Calculated properties

## TaW on amorphous HfO2
r2SCAN results
remark: a learned potential made the glass
electrode work function (WF) after interface cleavage: 4.076 eV
unrelaxed W_sep: 3.502 J/m²

## R-3m PtCoO2(11-20) on P41212 TeO2(101)
r²SCAN+rVV10 results
remark: this method failed a lab check: work of separation
W_sep: 1.19 J/m²